We ran DFT-r2SCAN on Ag2Ru5 [I4/mmm, No. 139] and found that its unit cell dimension a is 2.708 Å, its lattice parameter c is 27.84 Å, its mass density is 11.73 g cm⁻³ and its mean distance to the closest neighbouring atom is 2.646 Å.
When Cd4HgZnTe6 [P3m1, No. 156] is calculated with DFT-HSE06, the unit cell dimension a is 4.584 Å, the lattice parameter c is 22.62 Å, the mass density is 5.975 g cm⁻³ and the mean distance to the closest neighbouring atom is 2.796 Å.